Computed values

missing O atom near the interface of amorphous ZrO2 with amorphous Al2O3, a-ZrO2 side, 4.2 Å from interface 1, site with 3 Zr nearest neighbors by hybrid DFT (HSE06) (remark: one site in one model; the glass itself may hold the carrier; a nearby site is lower; a lower state of another sort isn't counted; a lower structure may be missing; this method missed its lab check; includes rebonding) -> vertical charge transition level above the VBM of amorphous ZrO2 (charge +1 → +2) 2.78 eV, E_relax after vertical transition (+1 → +2) 1.44 eV, configuration-coordinate difference ΔQ between the +2 and +1 charge states 4.5 amu^½ Å